{"compound": "amorphous In-Zn oxide (In:Zn = 1:1)", "system": "Zn atom (bonded to 4 O; 2.59 Å from the defect) at an O vacancy holding two H (charge +2; as one H on metal and a hydroxyl; the missing O was bonded to 3 In and 1 Zn; nearest metals Zn at 1.8 Å, In at 2.2 Å, In at 2.3 Å, In at 2.8 Å and In at 3.0 Å)", "method": "HSE06 on r2SCAN geometries", "remark": "such values missed their lab check; a learned potential made the glass", "quadrupole coupling C_Q of ⁶⁷Zn [MHz]": 17.1}